DFT results

crystal & space group & case & functional & remark & result & expt. \\
\hline
half-Heusler ErPdBi & - & - & HSE12s & - & net moment 1.01 μB/atom & - \\
rock salt zirconium nitride & Fm-3m & - & r2SCAN meta-GGA & - & lattice constant a 4.586 Å; density 7.247 g/cm³; mean distance to the nearest neighbour 2.293 Å; mean distance from N to its 6 nearest neighbours 2.293 Å & a = 4.578 Å (fcc), density = 7.32 g/cm³ (fcc) \\
NbTi2Si2C5 & P3m1 & Ga_Si (site 1 of 2), 1 in 8 & HSE06 hybrid DFT & - & density of states within about 0.4 eV of the Fermi level 0.226 states/eV per atom & - \\
LiLa2FeO6 & R-3 & Bi substituting for Li, 1 in 4 & GGA-PBEsol & not the ground state & substitution energy 3.85 eV & - \\
Mg3Au2Zn4 (010) & C2/m & 6.4 Å film & N12 & - & work function 3.78 eV & - \\
CrSnO2 & P63/mmc & - & r2SCAN meta-GGA & - & spin polarisation near the Fermi level 9.14 %; largest spin moment on one atom 2.629 μB & - \\
CrCo5 (010) & Amm2 & 7.4 Å film & r2SCAN meta-GGA & doubtful & net moment 1.32 μB/atom & - \\
Ca4In3 & R-3 & - & GGA-PBEsol & - & density of states within about 0.4 eV of the Fermi level 0.540 states/eV per atom; shear modulus (Hill average) 21.00 GPa; Young's modulus (Hill average) 52.53 GPa; elastic constant C11 70.20 GPa; elastic constant C12 21.70 GPa; elastic constant C13 13.98 GPa & - \\
Zr2Zn3Al3 & Pmmm & - & DFT-LDA & - & theoretical band gap 0.00 eV & - \\
Zr2Ti2VC5 & R-3m & v_V^0, 40-atom cell & vdW-DF3-opt1 & - & density of states within about 0.4 eV of the Fermi level 0.289 states/eV per atom & - \\
Hf3Co & Cmcm & - & r2SCAN meta-GGA & - & density of states within about 0.4 eV of the Fermi level 1.112 states/eV per atom & - \\
TiIrPdCu & F-43m & (110) surface, 6.4 Å film & HSE12s & - & theoretical band gap 0.00 eV & - \\
Sr2GeO4 (strontium orthogermanate) & Fddd & (010) facet, 13.0 Å film & HSE06 hybrid DFT & - & theoretical band gap 4.15 eV & - \\
Ba2CdSe2F2 & P-4m2 & - & DFT-LDA & - & theoretical widest gap near the Fermi level 1.649 eV; theoretical gap between filled and empty levels 1.649 eV & - \\
InGaAlP3 (110) & Cmc21 & 3.9 Å film & r2SCAN+D3(BJ) & - & surface energy 0.78 J/m2 & - \\
MgHg3Zn2Te6 & P3m1 & Al_Hg (site 1 of 3), 1 in 9 & r2SCAN meta-GGA & doubtful & substitution energy -0.15 eV & - \\
LaCu2O4 & I41/a & neutral O vacancy, 28-atom cell & HSEsol & - & net spin moment of the cell 6 μB; largest spin moment on one atom 0.688 μB & - \\
IrNi3Si4 & R3 & Co substituting for Ni, 1 in 12 & r2SCAN meta-GGA & - & substitution energy -0.29 eV & - \\
Pt4NiAl2Co3 & Amm2 & - & AM05 & doubtful: it includes the strain energy of another functional's geometry & energy of formation -0.40 eV/atom & - \\
RhNi3 (100) & I4/mmm & 5.3 Å film & vdW-DF2 & - & density of states within about 0.2 eV of the Fermi level 1.736 states/eV per atom; spin polarisation near the Fermi level -34.42 %; largest spin moment on one atom 0.746 μB & - \\
Sr3As2 & C2/m & Se substituting for As, 1 in 14 & r2SCAN+rVV10 & doubtful & net spin moment of the cell 0.250 μB; largest spin moment on one atom 0.006 μB & - \\
BeAg2SnTe3S & P1 & - & GGA-PBEsol & - & energy of formation -0.21 eV/atom & - \\
WTiMo2Se8 & Pmm2 & - & r2SCAN+rVV10 & - & lattice constant a 3.335 Å; lattice constant b 12.95 Å; lattice constant c 5.813 Å & - \\
alpha-Sn & Fd-3m & Mg substituting for Sn, 1 in 32 & MACE-MPA-0 (machine-learned potential) & - & substitution energy 0.22 eV & - \\